Computed values

crystal  symmetry  theory  result
Ti4CoPd  P4/mmm  r2SCAN meta-GGA  cobalt site moment 1.26 Bohr magnetons
MnTi2(PO4)3  R-3c  r²SCAN+U  manganese site moment 4.36 Bohr magnetons; titanium site moment -0.37 Bohr magnetons
La2NbIr4Si3  P-4m2  r2SCAN meta-GGA  niobium site moment 0.11 Bohr magnetons
MgCoSn2V3(PO4)6  P1  r²SCAN+U  cobalt site moment -2.57 Bohr magnetons
TlNpNbO6  P-31c  r2SCAN meta-GGA  neptunium site moment 1.02 Bohr magnetons; oxygen site moment -0.04 Bohr magnetons
Ni3Pd  Pmm2  r2SCAN meta-GGA  palladium site moment 0.30 Bohr magnetons
LiVF4  P21/c  r²SCAN+U  vanadium site moment 1.51 Bohr magnetons
LaCo2SiP  I4mm  r2SCAN meta-GGA  cobalt site moment 0.84 Bohr magnetons
Fe4CoGa2  R-3m  r2SCAN meta-GGA  cobalt site moment 1.51 Bohr magnetons; gallium site moment -0.09 Bohr magnetons
TlCoSbCl6  P312  r²SCAN+U+rVV10  cobalt site moment 2.68 Bohr magnetons; chlorine site moment 0.03 Bohr magnetons
LiPuSnCl6  P-31c  r²SCAN+U  plutonium site moment 4.72 Bohr magnetons
C16H20Br6N6O2Re  P-1  r²SCAN+rVV10  rhenium site moment 1.97 Bohr magnetons
Ta2FeRh  P4/mmm  r2SCAN meta-GGA  rhodium site moment 0.14 Bohr magnetons
CuCd2Cl6  C2/m  r²SCAN+rVV10  copper site moment 0.61 Bohr magnetons
Na2CrSe3  C2/m  r2SCAN meta-GGA  chromium site moment 2.78 Bohr magnetons
CrRu6Ga5  Immm  r2SCAN meta-GGA  chromium site moment 2.55 Bohr magnetons
Y6CoIn2  Fm-3m  r2SCAN meta-GGA  yttrium site moment 0.13 Bohr magnetons; cobalt site moment -0.40 Bohr magnetons
CaCo2Mn4O12  C2  r²SCAN+U+rVV10  cobalt site moment 0.05 Bohr magnetons
MnN2Se2  C2/m  r²SCAN+rVV10  manganese site moment 3.22 Bohr magnetons; selenium site moment -0.14 Bohr magnetons
Cu2CoGa  P4/mmm  r2SCAN meta-GGA  cobalt site moment 1.74 Bohr magnetons
AlCrAsO6  P-31c  r²SCAN+U  chromium site moment 2.16 Bohr magnetons; oxygen site moment -0.10 Bohr magnetons
NaLiPuBr6  P-31c  r²SCAN+U  plutonium site moment 4.03 Bohr magnetons; bromine site moment -0.04 Bohr magnetons
Tl2Co3RuF12  C2/m  r²SCAN+U  ruthenium site moment -1.17 Bohr magnetons
AgRh2F12  P-1  r²SCAN+rVV10  silver site moment 0.52 Bohr magnetons; rhodium site moment 0.98 Bohr magnetons